DFT-r2SCAN gives a neutral Sc vacancy in Sc2TiO5 in Cmcm (Sc-rich) a defect formation energy of 12.66 eV.
r2SCAN+rVV10 gives the neutral point defect V_Te in Sc5SbTe4 in I4/m, tetragonal (Te-rich) a defect formation energy of 3.06 eV.
r2SCAN+rVV10 gives the neutral point defect V_Sb in Cu3SbTe4 in I-42m, tetragonal (Sb-rich) a defect formation energy of 1.40 eV.
r2SCAN+rVV10 predicts that the neutral point defect V_Cu in CuInSiTe4 in I-4, tetragonal (Cu-rich) has a defect formation energy of 0.53 eV.
DFT-r2SCAN gives the neutral point defect V_O in cubic BZO in Pm-3m, cubic (O-rich) a defect formation energy of 7.01 eV.
DFT-r2SCAN predicts that the neutral point defect V_O in Ni2FeO4 in Fd-3m, cubic (O-rich) has a defect formation energy of 3.09 eV.
DFT-r2SCAN gives the neutral point defect V_N in tungsten dinitride (WN2) in P6_422, hexagonal (N-rich) a defect formation energy of 2.43 eV.
r2SCAN+U gives the neutral point defect V_Ni in nickel(II) orthosilicate spinel (Ni-rich) a defect formation energy of 4.72 eV.